Relaxed structures from a DFT study of an ordered monolayer of C6H6O (R-OH → RO* + H*, R = phenyl, H* on a surface anion) on bare RuO2(110)

They can include metastable forms, forms that only their symmetry keeps from distorting, and reference structures, such as a clean host or a free molecule. Many lattices were held, and may come from another functional. Learned potentials proposed many of the starting structures, and made any amorphous part.

A slab (12 C, 12 H, 26 O and 12 Ru atoms), relaxed in rev-vdW-DF2 with the first 12 atoms held:
62
Lattice="5.1393 -3.4846 0 3.544 5.2269 0 0 0 36" pbc="T T F"
O 2.57 -1.742 1
O 0 0 1
Ru 3.855 -2.614 2.229
O 4.937 -1.017 2.229
Ru 1.285 -0.871 2.229
O 2.367 0.725 2.229
Ru 4.342 0.871 2.229
O 6.316 1.017 2.229
Ru 1.772 2.613 2.229
O 3.747 2.759 2.229
O 2.57 -1.742 3.457
O 0 0 3.457
O 4.321 0.841 4.157
O 1.751 2.583 4.157
O 6.694 1.575 5.344
O 4.125 3.317 5.344
O 4.525 -1.625 5.432
Ru 5.613 -0.019 5.396
O 1.955 0.117 5.432
Ru 3.043 1.723 5.398
Ru 6.096 3.458 5.389
Ru 3.527 5.201 5.39
O 4.336 0.863 6.652
O 1.766 2.605 6.652
O 5.985 3.292 7.312
O 3.416 5.034 7.313
O 4.813 -1.193 8.43
O 2.246 0.553 8.433
Ru 7.277 2.43 8.52
Ru 4.707 4.171 8.519
Ru 6.784 -1.044 8.585
Ru 4.218 0.697 8.585
O 6.198 0.848 8.722
O 3.625 2.586 8.722
O 6.061 3.396 9.842
O 3.491 5.139 9.841
H 3.039 -1.093 10.287
H 0.469 0.649 10.287
O 3.964 0.23 10.571
O 1.389 1.973 10.57
H 7.294 0.929 11.332
H 4.725 2.672 11.336
C 6.723 -1.106 11.806
C 4.154 0.637 11.807
C 7.112 0.219 12.141
C 4.542 1.961 12.144
H 3.631 -1.321 12.577
H 1.063 0.422 12.578
C 3.94 -0.308 12.853
C 1.372 1.436 12.853
C 7.301 0.559 13.47
C 4.732 2.299 13.473
H 7.605 1.579 13.725
H 5.037 3.318 13.73
C 4.128 0.057 14.171
C 1.559 1.802 14.17
C 7.098 -0.377 14.492
C 4.53 1.362 14.494
H 3.971 -0.677 14.966
H 1.403 1.069 14.966
H 7.25 -0.092 15.536
H 4.682 1.645 15.538

A slab (12 C, 12 H, 26 O and 12 Ru atoms), relaxed in rev-vdW-DF2 with the first 12 atoms held:
62
Lattice="0.9744 6.9692 0 -5.1393 3.4846 0 0 0 36" pbc="T T F"
O 0 0 1
O -2.569 1.742 1
Ru -1.285 0.871 2.229
O -0.202 2.467 2.229
Ru -3.854 2.613 2.229
O -2.772 4.21 2.229
Ru -0.797 4.356 2.229
Ru -3.367 6.098 2.229
O -1.393 6.244 2.229
O -3.962 7.986 2.229
O 0 0 3.457
O -2.569 1.742 3.457
O -0.778 4.388 4.157
O -3.347 6.13 4.157
O -0.582 1.91 5.343
O -3.151 3.653 5.343
Ru -2.552 1.77 5.389
Ru -5.122 3.512 5.388
Ru -2.07 5.248 5.397
O -0.98 6.853 5.431
Ru -4.639 6.99 5.397
O -3.55 8.596 5.431
O -0.794 4.364 6.651
O -3.363 6.106 6.651
O -2.441 1.935 7.311
O -5.011 3.678 7.312
O -1.272 6.419 8.43
O -3.842 8.162 8.429
Ru -1.163 1.054 8.519
Ru -3.733 2.797 8.518
Ru -0.675 4.529 8.583
Ru -3.243 6.272 8.583
O -0.083 2.638 8.722
O -2.653 4.38 8.721
O -2.516 1.831 9.84
O -5.086 3.573 9.841
H 0.505 6.322 10.287
H -2.064 8.065 10.286
O -0.422 5 10.572
O -2.989 6.743 10.57
H -1.178 2.554 11.327
H -3.748 4.299 11.328
C -0.618 4.59 11.806
C -3.185 6.335 11.804
C -1.003 3.264 12.138
C -3.571 5.009 12.138
H -0.108 6.548 12.584
H -2.673 8.294 12.579
C -0.413 5.533 12.856
C -2.98 7.279 12.853
C -1.199 2.921 13.465
C -3.765 4.669 13.466
H -1.502 1.9 13.717
H -4.067 3.648 13.719
C -0.606 5.163 14.172
C -3.172 6.912 14.17
C -1.004 3.856 14.489
C -3.57 5.605 14.489
H -0.457 5.897 14.97
H -3.022 7.646 14.966
H -1.162 3.57 15.532
H -3.725 5.319 15.532

A slab (12 C, 12 H, 26 O and 12 Ru atoms), relaxed in rev-vdW-DF2 with the first 12 atoms held:
62
Lattice="0.9744 6.9692 0 -5.1393 3.4846 0 0 0 36" pbc="T T F"
O 0 0 1
O -2.569 1.742 1
Ru -1.285 0.871 2.229
O -0.202 2.467 2.229
Ru -3.854 2.613 2.229
O -2.772 4.21 2.229
Ru -0.797 4.356 2.229
Ru -3.367 6.098 2.229
O -1.393 6.244 2.229
O -3.962 7.986 2.229
O 0 0 3.457
O -2.569 1.742 3.457
O -0.796 4.354 4.141
O -3.37 6.098 4.139
Ru -2.569 1.743 5.406
O -0.597 1.881 5.391
O -3.169 3.627 5.389
Ru -2.086 5.23 5.367
O -0.995 6.829 5.394
Ru -4.651 6.965 5.373
Ru 0.975 6.968 5.403
O -3.567 8.571 5.393
O -0.812 4.36 6.602
O -3.351 6.102 6.623
O -5.13 3.497 7.332
O -2.558 1.759 7.357
O -0.195 2.483 8.537
Ru -0.78 4.367 8.527
O -3.949 8.021 8.508
Ru -1.282 0.89 8.592
Ru -3.819 2.645 8.592
O -2.75 4.253 8.629
Ru -3.37 6.14 8.562
O -1.39 6.245 8.625
O -1.595 8.708 9.738
O -5.135 3.492 9.955
H 0.099 4.995 10.383
O -3.549 6.113 10.537
H -4.714 4.146 10.554
C -0.274 4.16 11.006
C -4.55 6.545 11.303
H -1.59 8.071 11.338
H -1.895 5.377 11.697
C -1.284 4.505 11.919
H -3.247 9.523 11.98
O -1.449 7.574 12.2
C -4.727 5.864 12.531
H -4.049 5.039 12.762
C -3.182 9.067 12.97
C -1.44 3.818 13.119
C -2.282 8.012 13.177
C -0.569 2.767 13.429
H -2.206 4.12 13.836
H 0.447 6.836 13.817
C -3.991 9.508 14.012
H -0.664 2.243 14.383
C -2.223 7.388 14.435
H -1.547 6.543 14.581
C -3.918 8.91 15.273
C -3.034 7.843 15.472
H 0.587 5.777 16.09
H -2.98 7.354 16.448

A slab (12 C, 12 H, 38 O and 18 Ru atoms), relaxed in rev-vdW-DF2 with the first 18 atoms held:
80
Lattice="-1.5952 8.7116 0 -6.1137 -3.4846 0 0 0 36" pbc="T T F"
O 0 0 1
O -2.569 1.742 1
O -5.139 3.484 1
O -6.316 -1.017 2.229
Ru -4.341 -0.871 2.229
O -2.367 -0.726 2.229
Ru -1.285 0.871 2.229
O -4.937 1.017 2.229
Ru -3.854 2.613 2.229
O -2.772 4.21 2.229
Ru -6.424 4.356 2.229
Ru -0.797 4.356 2.229
O -5.341 5.952 2.229
Ru -3.367 6.098 2.229
O -1.393 6.244 2.229
O 0 0 3.457
O -2.569 1.742 3.457
O -5.139 3.484 3.457
O -0.815 4.33 4.149
O -3.384 6.08 4.149
O -4.353 -0.897 4.151
O -1.985 -0.159 5.369
Ru -5.639 -0.015 5.383
O -4.557 1.582 5.36
Ru -2.587 1.724 5.394
O -0.615 1.864 5.419
O -7.122 3.323 5.359
Ru -5.153 3.468 5.388
O -3.179 3.612 5.405
Ru -2.097 5.212 5.388
O -5.752 5.351 5.413
Ru -4.654 6.947 5.392
Ru -1.61 8.689 5.397
O -4.342 -0.89 6.621
O -0.804 4.362 6.627
O -3.358 6.1 6.663
O -2.636 1.648 7.321
O -5.203 3.422 7.309
O -1.668 8.582 7.336
O -6.361 -1.121 8.453
Ru -3.922 2.548 8.534
O -2.811 4.118 8.504
Ru -4.412 -0.945 8.557
Ru -1.338 0.764 8.563
O -4.987 0.961 8.568
Ru -0.831 4.243 8.56
Ru -6.483 4.274 8.588
O -5.397 5.897 8.566
Ru -3.415 6.008 8.624
O -2.445 -0.824 8.704
O -1.433 6.119 8.717
O -1.629 8.671 9.674
O -2.594 1.732 9.872
O -5.154 3.477 9.913
H -2.116 2.498 10.304
H -4.656 4.239 10.345
O -0.914 3.761 10.544
H -4.33 0.65 10.628
O -3.687 5.607 10.585
C -4.71 -0.291 11.023
C -6.119 -0.466 11.189
H -1.648 7.218 11.193
H -2.748 -0.873 11.695
C -2.874 5.497 11.651
C -3.818 -1.073 11.789
C -1.821 6.4 11.894
C -0.461 2.028 12.089
H -1.534 1.881 12.22
H -3.959 3.774 12.397
C -3.139 4.473 12.59
C -4.286 -2.04 12.667
C -5.669 -2.219 12.813
C -7.139 2.759 13.026
H -6.314 3.456 13.195
H -5.18 6.072 13.251
H -6.05 -2.974 13.506
C -2.341 4.34 13.721
C -1.271 5.216 13.942
H -2.545 3.537 14.433
H -6.753 1.615 14.824

A slab (12 C, 12 H, 38 O and 18 Ru atoms), relaxed in rev-vdW-DF2 with the first 18 atoms held:
80
Lattice="7.7089 -5.2269 0 3.544 5.2269 0 0 0 36" pbc="T T F"
O 5.139 -3.485 1
O 2.57 -1.742 1
O 0 0 1
Ru 6.424 -4.356 2.229
O 7.507 -2.76 2.229
Ru 3.855 -2.614 2.229
O 4.937 -1.017 2.229
Ru 1.285 -0.871 2.229
Ru 6.911 -0.871 2.229
O 8.886 -0.725 2.229
O 2.367 0.725 2.229
Ru 4.342 0.871 2.229
O 6.316 1.017 2.229
Ru 1.772 2.613 2.229
O 3.747 2.759 2.229
O 5.139 -3.485 3.457
O 2.57 -1.742 3.457
O 0 0 3.457
O 6.93 -0.852 4.147
O 4.356 0.895 4.149
O 9.491 -2.59 4.152
Ru 5.152 -3.467 5.395
O 7.12 -3.322 5.366
Ru 2.588 -1.727 5.396
Ru 8.198 -1.72 5.391
O 4.557 -1.583 5.361
O 9.293 -0.122 5.415
Ru 0.014 0.022 5.395
Ru 5.641 0.014 5.385
O 1.986 0.158 5.367
O 6.724 1.614 5.404
Ru 3.068 1.758 5.386
O 4.158 3.362 5.42
O 9.476 -2.593 6.622
O 4.355 0.861 6.626
O 6.904 -0.864 6.663
O 7.765 -5.111 7.329
O 5.204 -3.399 7.325
O 2.65 -1.66 7.321
O 3.777 2.854 8.447
Ru 1.327 -0.786 8.541
O 6.363 1.125 8.508
Ru 6.487 -4.278 8.589
Ru 3.935 -2.521 8.56
Ru 6.957 -0.763 8.621
O 8.939 -0.668 8.571
O 2.432 0.798 8.561
Ru 4.385 0.979 8.555
Ru 1.823 2.686 8.565
O 7.554 -2.646 8.701
O 4.986 -0.909 8.708
O 0.044 0.038 9.673
O 2.589 -1.712 9.875
O 8.702 1.726 9.915
H 8.202 0.958 10.34
H 5.658 2.75 10.308
O 4.439 1.476 10.537
O 7.221 -0.376 10.593
H 1.743 1.065 10.629
C 2.111 2.019 11.007
H 5.031 -1.78 11.185
C 3.521 2.218 11.164
H 7.855 -2.646 11.691
C 6.42 -0.2 11.66
C 8.923 -2.429 11.772
C 5.287 -1 11.9
C 3.965 3.238 12.037
H 5.036 3.412 12.15
H 7.669 1.399 12.427
C 9.382 -1.439 12.629
C 6.777 0.79 12.605
C 3.054 4.001 12.751
C 4.516 -0.784 13.039
H 3.63 -1.403 13.208
H 8.678 -0.844 13.212
H 3.425 4.783 13.421
C 5.999 0.988 13.739
C 4.857 0.209 13.962
H 6.283 1.757 14.461
H 4.243 0.373 14.85

A slab (12 C, 12 H, 38 O and 18 Ru atoms), relaxed in rev-vdW-DF2 with the first 18 atoms held:
80
Lattice="7.7089 -5.2269 0 3.544 5.2269 0 0 0 36" pbc="T T F"
O 5.139 -3.485 1
O 2.57 -1.742 1
O 0 0 1
Ru 6.424 -4.356 2.229
O 7.507 -2.76 2.229
Ru 3.855 -2.614 2.229
O 4.937 -1.017 2.229
Ru 1.285 -0.871 2.229
Ru 6.911 -0.871 2.229
O 8.886 -0.725 2.229
O 2.367 0.725 2.229
Ru 4.342 0.871 2.229
O 6.316 1.017 2.229
Ru 1.772 2.613 2.229
O 3.747 2.759 2.229
O 5.139 -3.485 3.457
O 2.57 -1.742 3.457
O 0 0 3.457
O 6.921 -0.854 4.145
O 4.356 0.885 4.148
O 1.784 2.631 4.148
Ru 7.718 -5.21 5.394
Ru 5.147 -3.47 5.399
O 7.116 -3.326 5.373
Ru 2.583 -1.729 5.404
Ru 8.2 -1.729 5.387
O 4.553 -1.588 5.37
O 9.286 -0.127 5.406
Ru 5.644 0.005 5.383
O 1.984 0.153 5.373
O 6.72 1.613 5.406
Ru 3.062 1.758 5.381
O 4.156 3.357 5.415
O 9.473 -2.608 6.627
O 4.362 0.869 6.613
O 6.906 -0.876 6.658
O 7.748 -5.14 7.329
O 5.175 -3.415 7.333
O 2.631 -1.679 7.332
O 8.93 -0.678 8.502
O 2.411 0.783 8.546
Ru 4.378 0.93 8.536
O 3.804 2.804 8.491
Ru 6.475 -4.297 8.584
Ru 3.906 -2.553 8.573
Ru 1.296 -0.796 8.555
Ru 6.959 -0.798 8.615
O 6.336 1.096 8.567
Ru 1.826 2.669 8.562
O 7.552 -2.675 8.685
O 4.984 -0.953 8.68
O 7.74 -5.174 9.685
O 2.596 -1.665 9.875
O 8.67 1.709 9.913
H 8.131 0.965 10.334
O 2.081 2.797 10.515
O 7.192 -0.399 10.59
H 5.775 3.072 10.645
H 3.024 0.266 10.67
C 3.649 1.05 11.1
H 6.707 -2.953 11.208
C 3.158 2.389 11.175
C 7.602 -1.051 11.694
C 7.284 -2.399 11.948
H 5.056 -0.381 11.881
C 4.741 0.664 11.9
C 3.83 3.315 12.007
H 3.474 4.345 12.018
H 8.57 0.728 12.47
C 8.326 -0.321 12.665
C 5.39 1.583 12.72
C 4.924 2.909 12.765
C 7.708 -3 13.13
H 7.467 -4.052 13.309
H 6.239 1.273 13.331
H 5.432 3.64 13.402
C 8.736 -0.936 13.843
C 8.438 -2.283 14.082
H 9.3 -0.361 14.582
H 8.77 -2.764 15.004

A slab (12 C, 12 H, 38 O and 18 Ru atoms), relaxed in rev-vdW-DF2 with the first 18 atoms held:
80
Lattice="-1.5952 8.7116 0 -6.1137 -3.4846 0 0 0 36" pbc="T T F"
O 0 0 1
O -2.569 1.742 1
O -5.139 3.484 1
O -6.316 -1.017 2.229
Ru -4.341 -0.871 2.229
O -2.367 -0.726 2.229
Ru -1.285 0.871 2.229
O -4.937 1.017 2.229
Ru -3.854 2.613 2.229
O -2.772 4.21 2.229
Ru -6.424 4.356 2.229
Ru -0.797 4.356 2.229
O -5.341 5.952 2.229
Ru -3.367 6.098 2.229
O -1.393 6.244 2.229
O 0 0 3.457
O -2.569 1.742 3.457
O -5.139 3.484 3.457
O -0.803 4.346 4.148
O -4.351 -0.878 4.15
O -3.37 6.09 4.151
O -1.978 -0.149 5.376
Ru -5.642 -0.002 5.389
O -4.542 1.591 5.381
Ru -2.573 1.736 5.395
O -0.604 1.878 5.397
O -7.114 3.338 5.379
Ru -5.141 3.475 5.392
O -3.168 3.621 5.395
Ru -2.079 5.222 5.391
O -5.744 5.36 5.404
Ru -4.652 6.962 5.384
Ru -1.601 8.705 5.394
O -4.358 -0.87 6.621
O -3.372 6.082 6.633
O -6.901 0.882 6.659
O -2.587 1.717 7.325
O -5.158 3.411 7.326
O -1.627 8.667 7.321
Ru -4.363 -0.921 8.548
O -2.806 4.208 8.546
Ru -6.432 4.289 8.545
O -5.368 5.91 8.503
O -6.326 -1.076 8.596
O -2.414 -0.729 8.551
Ru -1.311 0.835 8.555
Ru -3.878 2.575 8.587
Ru -0.823 4.307 8.625
Ru -3.41 6.083 8.573
O -1.423 6.187 8.636
O -4.96 0.952 8.695
O -5.123 3.499 9.667
O -2.56 1.764 9.916
O -1.625 8.607 9.886
H -2.084 7.855 10.347
H -2.046 2.5 10.366
O -1.093 3.945 10.585
H -6.032 6.126 10.62
O -3.342 6.468 10.561
C -4.048 -1.688 11.097
C -4.237 7.192 11.244
H -5.929 2.676 11.303
C -1.338 4.675 11.686
H -5.994 -1.163 11.844
C -4.926 -0.956 11.918
C -6.696 2.335 12.003
C -2.169 -0.567 12.176
H -1.093 -0.433 12.3
H -2.915 3.336 12.335
C -2.316 4.214 12.595
C -4.447 -0.021 12.828
C -3.061 0.165 12.947
C -6.91 2.995 13.21
H -6.308 3.878 13.448
H -5.136 0.543 13.458
H -2.67 0.889 13.667
C -2.52 4.889 13.796
C -1.76 6.021 14.115
H -3.283 4.53 14.491
H -1.924 6.543 15.06

A slab (6 C, 6 H, 25 O and 12 Ru atoms), relaxed in rev-vdW-DF2 with the first 12 atoms held:
49
Lattice="5.1393 -3.4846 0 3.544 5.2269 0 0 0 36" pbc="T T F"
O 2.57 -1.742 1
O 0 0 1
Ru 3.855 -2.614 2.229
O 4.937 -1.017 2.229
Ru 1.285 -0.871 2.229
O 2.367 0.725 2.229
Ru 4.342 0.871 2.229
O 6.316 1.017 2.229
Ru 1.772 2.613 2.229
O 3.747 2.759 2.229
O 2.57 -1.742 3.457
O 0 0 3.457
O 6.897 -0.887 4.142
O 4.332 0.852 4.145
O 4.529 -1.615 5.413
Ru 5.62 -0.011 5.379
O 1.963 0.126 5.404
O 6.706 1.587 5.376
Ru 3.046 1.73 5.371
O 4.13 3.33 5.366
Ru 6.101 3.468 5.403
Ru 3.535 5.211 5.396
O 4.336 0.883 6.616
O 1.78 2.61 6.615
O 3.515 5.163 7.327
O 6.041 3.414 7.352
O 4.889 -1.069 8.45
Ru 6.857 -0.921 8.543
O 2.354 0.697 8.591
Ru 4.326 0.817 8.566
O 6.297 0.963 8.61
Ru 7.362 2.567 8.581
Ru 4.787 4.311 8.618
O 3.675 2.691 8.686
O 6.092 3.444 9.685
O 5.155 -3.438 9.969
H 5.625 -2.672 10.401
O 6.507 -1.038 10.555
H 3.854 -0.474 10.65
C 4.54 0.315 10.996
C 5.927 0.015 11.16
H 2.929 1.624 11.592
C 3.995 1.42 11.693
H 7.783 0.63 12.046
C 6.719 0.846 11.97
C 4.796 2.239 12.474
C 6.158 1.941 12.614
H 4.369 3.099 12.994
H 6.794 2.582 13.232

A slab (6 C, 6 H, 25 O and 12 Ru atoms), relaxed in rev-vdW-DF2 with the first 12 atoms held:
49
Lattice="0.9744 6.9692 0 -5.1393 3.4846 0 0 0 36" pbc="T T F"
O 0 0 1
O -2.569 1.742 1
Ru -1.285 0.871 2.229
O -0.202 2.467 2.229
Ru -3.854 2.613 2.229
O -2.772 4.21 2.229
Ru -0.797 4.356 2.229
Ru -3.367 6.098 2.229
O -1.393 6.244 2.229
O -3.962 7.986 2.229
O 0 0 3.457
O -2.569 1.742 3.457
O -0.795 4.353 4.144
O -3.37 6.099 4.142
Ru -2.568 1.744 5.397
O -0.599 1.882 5.389
O -3.168 3.627 5.39
Ru -2.086 5.232 5.372
O -0.998 6.83 5.39
Ru -4.647 6.965 5.38
Ru 0.974 6.969 5.4
O -3.564 8.57 5.394
O -0.805 4.366 6.605
O -3.359 6.089 6.633
O -2.559 1.754 7.325
O -0.001 0.013 7.351
O -0.221 2.488 8.55
Ru -0.778 4.368 8.53
O -3.946 7.995 8.498
Ru -3.843 2.64 8.586
O -2.735 4.229 8.638
Ru -3.384 6.114 8.578
O -1.415 6.236 8.632
Ru -0.311 7.837 8.6
O -4.162 10.45 9.692
O -1.643 8.661 9.938
H 0.52 5.145 10.594
O -3.608 6.101 10.563
H -2.255 2.204 10.693
C -0.106 4.351 11.011
C -4.71 6.517 11.175
H -1.621 5.756 11.627
C -1.249 4.736 11.74
C -0.24 2.137 12.041
H 0.142 1.117 12.119
C -1.898 3.841 12.583
C -1.375 2.544 12.737
H -2.79 4.145 13.133
H -1.877 1.834 13.401

A slab (6 C, 6 H, 25 O and 12 Ru atoms), relaxed in rev-vdW-DF2 with the first 12 atoms held:
49
Lattice="0.9744 6.9692 0 -5.1393 3.4846 0 0 0 36" pbc="T T F"
O 0 0 1
O -2.569 1.742 1
Ru -1.285 0.871 2.229
O -0.202 2.467 2.229
Ru -3.854 2.613 2.229
O -2.772 4.21 2.229
Ru -0.797 4.356 2.229
Ru -3.367 6.098 2.229
O -1.393 6.244 2.229
O -3.962 7.986 2.229
O 0 0 3.457
O -2.569 1.742 3.457
O -0.784 4.37 4.144
O -3.359 6.117 4.141
Ru -2.559 1.758 5.396
O -0.591 1.897 5.372
Ru -5.128 3.5 5.403
O -3.157 3.64 5.372
Ru -2.077 5.244 5.371
O -0.986 6.842 5.405
Ru -4.642 6.978 5.377
O -3.556 8.585 5.409
O -0.805 4.365 6.611
O -3.364 6.086 6.619
O -2.525 1.798 7.326
O -5.094 3.563 7.351
Ru -0.75 4.394 8.54
O -3.927 8.037 8.455
Ru -1.26 0.909 8.607
O -0.174 2.519 8.608
Ru -3.814 2.667 8.589
Ru -3.34 6.153 8.558
O -1.371 6.268 8.588
O -2.714 4.275 8.679
O -5.113 3.509 9.685
O -1.62 8.691 9.964
H -2.138 7.978 10.424
O -3.346 6.496 10.557
H 0.299 5.271 10.653
C -0.17 4.355 11.043
C -4.535 6.649 11.173
H -1.94 5.4 11.703
C -1.368 4.475 11.783
C 0.122 2.112 11.97
H -4.443 4.669 12.006
C -1.819 3.436 12.584
C -1.068 2.255 12.672
H -2.747 3.537 13.151
H -1.424 1.429 13.295
